[r²SCAN+rVV10] YCuPb [P63mc], (10-10) surface, 7.9 Å film: average DOS within approximately ±0.2 eV of the Fermi level = 0.529 states/eV per atom
[r²SCAN+SOC] ScPtGe(001) [Pnma], 3.7 Å film: average DOS within approximately ±0.2 eV of the Fermi level = 0.603 states/eV per atom
[r²SCAN] ThPt2 [I4/mmm], (001) surface, 7.2 Å film: average DOS within approximately ±0.2 eV of the Fermi level = 0.318 states/eV per atom
[HSE06] W2Mo8Cr(100) [C2/m], 22.9 Å film: average DOS within approximately ±0.2 eV of the Fermi level = 0.495 states/eV per atom
[r²SCAN+SOC] V11Pt(001) [Immm], 18.7 Å film: average DOS within approximately ±0.2 eV of the Fermi level = 1.101 states/eV per atom
[LDA] Pu2Pd2In [P4/mbm] (remark: not the ground state): average DOS within approximately ±0.2 eV of the Fermi level = 3.627 states/eV per atom, near-EF spin polarization = 83.00 %, largest local spin magnetic moment μ_spin = 4.805 μB
[PBEsol] Y2PtTe [R-3m]: average DOS within approximately ±0.2 eV of the Fermi level = 0.574 states/eV per atom, average vF = 3.568 10⁵ m/s
[PBEsol] Au2Sn [I4/mmm]: average DOS within approximately ±0.2 eV of the Fermi level = 0.258 states/eV per atom, average vF = 11.40 10⁵ m/s
[HSE06] PdIn2 [I4/mcm] (remark: doubtful): average DOS within approximately ±0.2 eV of the Fermi level = 0.301 states/eV per atom
[r²SCAN] Ti2Cu3Al [P63/mmc], (10-10) surface, 12.8 Å film: average DOS within approximately ±0.2 eV of the Fermi level = 0.580 states/eV per atom, near-EF spin polarization = 6.76 %, largest local spin magnetic moment μ_spin = 1.226 μB
[r²SCAN-L] NbW [Amm2]: average DOS within approximately ±0.2 eV of the Fermi level = 0.663 states/eV per atom
[HISS] Mg4Ag3 [I4/mmm]: average DOS within approximately ±0.2 eV of the Fermi level = 0.234 states/eV per atom
[PBEsol] Sc2CuGa2(100) [P4/mbm], 6.4 Å film: average DOS within approximately ±0.2 eV of the Fermi level = 0.979 states/eV per atom
[PBEsol] Mn2Fe5Co(11-20) [R3m], 3.6 Å film (remark: doubtful): average DOS within approximately ±0.2 eV of the Fermi level = 1.214 states/eV per atom, near-EF spin polarization = -12.83 %, largest local spin magnetic moment μ_spin = 3.358 μB
[BEEF-vdW] Al2Cu(010) [P2_1/m], 7.0 Å film (remark: doubtful): average DOS within approximately ±0.2 eV of the Fermi level = 0.296 states/eV per atom
[HISS] YScAs(101) [P4/nmm], 3.6 Å film: average DOS within approximately ±0.2 eV of the Fermi level = 0.889 states/eV per atom